DFT results

crystal, symmetry, case, method, remark, result
PtCd4, "I4/m, No. 87", -, AM05, -, DOS within ~0.4 eV of E_F 0.263 states/eV per atom
In2Si2O7, C2/m, "Ga substituting for Si, 1 in 8", hybrid DFT (HSE06), -, "a-axis lattice constant 6.558 Å; length of lattice vector b 8.752 Å; lattice parameter c 4.796 Å; doped-site bond distance d_avg, averaged over the 4 nearest neighbours 1.826 Å; volume change per atom 1.683 %"
LaCu7O12, "Im-3, No. 204", "Cd(Cu) (6-fold site), on 1 of 14 sublattice sites", r2SCAN+rVV10+SOC, doubtful: it includes the strain energy of another functional's geometry, substitution energy E_sub 0.07 eV
NbVMo3, "Cmcm, No. 63", "(1 1 0)-oriented surface, slab thickness = 8.5 Å", r2SCAN+rVV10, -, workfunction 4.29 eV